Computed values

| compound | space group | case | functional | calculated largest energy gap near the Fermi level [eV] | calculated electronic gap between occupied and empty levels [eV] | total spin magnetic moment of the cell [μ_B] |
|---|---|---|---|---|---|---|
| tetragonal PbTiO3 | P4mm | V substituting for Ti, 12.5% V | hybrid DFT (HSE06) | 3.246 | 3.246 | 1 |